Computed values

r²SCAN predicts that L12 Pt<sub>3</sub>Ti (Pm-3m, cubic) (under uniaxial strain of +1% in the [001] direction) has a ρ<sub>calc</sub> of 17.39 g/cc, a mean nearest-neighbour distance of 2.763 Å, a d<sub>min</sub>(Ti–first shell) of 2.763 Å, a distance from titanium to the furthest atom in its first coordination sphere of 2.782 Å and a mean strain normal to the load axis of -0.345 %.

r²SCAN gives Ba<sub>3</sub>Cu<sub>6</sub>Ge<sub>2</sub>Si (C2/m, monoclinic) (C2/m site ordering, fraction of unlike pairs = 56%) a ρ<sub>calc</sub> of 6.142 g/cc, a mean nearest-neighbour distance of 2.619 Å, a lattice parameter a of 11.54 Å, a b lattice parameter of 12.71 Å, a c-axis length of 7.288 Å and an angle β between the conventional lattice vectors a and c of 102.2 degrees.

PBEsol predicts that Ni<sub>7</sub>Ta (Fm-3m, cubic) has a ρ<sub>calc</sub> of 10.95 g/cc, a mean nearest-neighbour distance of 2.513 Å, a lattice parameter a of 7.107 Å and a Ta-site bond length averaged over the 12 nearest neighbours of 2.513 Å.

r²SCAN predicts that Cu<sub>3</sub>LuNi<sub>4</sub>O<sub>12</sub> (Im-3, cubic) has a ρ<sub>calc</sub> of 7.285 g/cc, a mean nearest-neighbour distance of 1.907 Å, a lattice parameter a of 7.122 Å and a Ni-site bond length averaged over the 6 nearest neighbours of 1.900 Å.

r²SCAN predicts that Au<sub>2</sub>CuIn<sub>2</sub> (P-3m1, trigonal) has a ρ<sub>calc</sub> of 11.55 g/cc, a mean nearest-neighbour distance of 2.767 Å, a lattice parameter a of 4.502 Å, a c-axis length of 5.626 Å and a Cu-site bond length averaged over the 6 nearest neighbours of 2.751 Å.

r²SCAN predicts that BiGeK (P6<sub>3</sub>mc, hexagonal) has a ρ<sub>calc</sub> of 5.198 g/cc, a mean nearest-neighbour distance of 3.028 Å, a lattice parameter a of 4.271 Å, a c-axis length of 12.97 Å and a K-site bond length averaged over the 13 nearest neighbours of 3.902 Å.

r²SCAN predicts that BiCl<sub>6</sub>KMn (P312, trigonal) (collinear AFM, moments changing sign from one (10-10) plane to the next) has a ρ<sub>calc</sub> of 3.136 g/cc and a mean nearest-neighbour distance of 2.631 Å.

r²SCAN predicts that ordered Cd<sub>0.8</sub>Hg<sub>0.2</sub>S (R-3m, rhombohedral) has a ρ<sub>calc</sub> of 6.554 g/cc, a mean nearest-neighbour distance of 2.733 Å, a lattice parameter a of 3.873 Å, a c-axis length of 47.43 Å and a Cd-site bond length averaged over the 6 nearest neighbours of 2.731 Å. Experiment gives Cd0.8Hg0.2S (phase not stated) a density of 5.492 g/cm³ (orthorhombic, X-ray density from lattice parameters).